Calculations on orthorhombic perovskite RuCaO3 with DFT-r2SCAN yield a rms displacement at 298 K (Ca, a) of 0.076 Å, a rms displacement at 298 K (Ca, b) of 0.083 Å, a rms displacement at 298 K (Ca, c) of 0.081 Å, a rms displacement at 298 K (Ru, a) of 0.051 Å, a rms displacement at 298 K (Ru, b) of 0.051 Å and a rms displacement at 298 K (Ru, c) of 0.053 Å. With DFT-r2SCAN, we obtain for BaSnO2 [P21/c] a rms displacement at 298 K (O, a) of 0.133 Å, a rms displacement at 298 K (O, b) of 0.133 Å and a rms displacement at 298 K (O, c) of 0.119 Å. With DFT-r2SCAN, we obtain for Fe2Nd2O3Se2 [I4/mmm] a rms displacement at 298 K (Se, c) of 0.084 Å and a rms displacement at 298 K (Se, perpendicular to c) of 0.093 Å. With DFT-r2SCAN, we obtain for ZnSiAsP [Cc] a rms displacement at 298 K (As, a) of 0.079 Å, a rms displacement at 298 K (As, b) of 0.080 Å, a rms displacement at 298 K (As, c) of 0.083 Å, a rms displacement at 298 K (P, a) of 0.079 Å, a rms displacement at 298 K (P, b) of 0.080 Å and a rms displacement at 298 K (P, c) of 0.077 Å.